Calculated properties

formula & case & method & remark & core-level Cu 2p binding-energy shift (relative to Cu on Hf's site at charge -3) [eV] & initial-state part of the Cu 2p shift (relative to Cu on Hf's site at charge -3) [eV] & final-state (screening) part of the Cu 2p shift (relative to Cu on Hf's site at charge -3) [eV] \\
\hline
monoclinic HfO2 & complex formed by Cu at an interstitial site and a Sc substitutional on Hf (Cu_i–Sc_Hf), charge -2, atom: Cu with 4 O at 1.94 to 2.43 Å, 1 Sc at 2.55 Å and 4 Hf at 2.55 to 2.84 Å, part of the defect & r2SCAN ΔSCF & such values missed their lab check, which had only other elements & 2.09 & 2.83 & -0.74 \\